DFT results

Formula, Space group, Case, Method, Result
AcLaBr4F2, P-6m2, -, r2SCAN+rVV10, magnetization M 0.00 μ_B/atom
GaGeSbO6, P4_2nm, temperature: 300, "PET-MAD, anharmonic (SCPH), on a structure that the potential relaxed and DFT didn't", "minimum static SCPH frequency in the supercell at 300 K with a machine-learning interatomic potential 74 cm^-1; SCPH static frequency of the lowest cell-doubling phonon at 300 K with an MLIP 74 cm^-1; static frequency of the lowest Γ-point optical phonon, if polar, at 300 K from SCPH with a machine-learned potential 123 cm^-1; degree of anharmonicity σ at 300 K from SCPH with a machine-learning potential 0.18; F_vib(300 K, SCPH, MLIP) 57.9 meV atom⁻¹; SCPH stabilisation temperature with a machine-learned force field 0.0 K"
K2HfCl6, Fm-3m, -, r2SCAN+rVV10, volume 26.9 Å3/atom
Pd5PbSi, P4/mmm, -, r2SCAN, density ρ 11.26 g/cm^3; energy above the lowest-energy combination of other phases -22 meV atom⁻¹; cohesive energy 4.50 eV per atom; electronic density of states at the Fermi level N(E_F) 0.15 per eV per atom